{"formula": "bilayer of MoSiGeN4 (N-Si-N-Mo-N-Ge-N from the bottom) on MoSiGeN4 (N-Ge-N-Mo-N-Si-N from the bottom) in AbBcBbA BcCaCcB stacking", "case": "bottom-up stacking notation, uppercase anions", "xc": "HSE06 on r2SCAN+rVV10 geometries", "remark": "not checked against measurements", "average electrostatic potential at the top-layer atoms relative to the bottom-layer atoms [mV]": 155.0}
{"formula": "a parallel bilayer of GaSe in AbbA BccB stacking", "case": "under a vertical pressure of 4 GPa, sites lettered from the bottom, anions in capitals", "xc": "rev-vdW-DF2 with spin-orbit coupling", "remark": "not checked against measurements", "average electrostatic potential at the top-layer atoms relative to the bottom-layer atoms [mV]": -52.9}